- ZrNiCuSi$_{2}$(100) slab in I$\bar{4}$m2, tetragonal, 3.7 Å slab: PBEsol+DMFT theoretical energy band gap 0.00 eV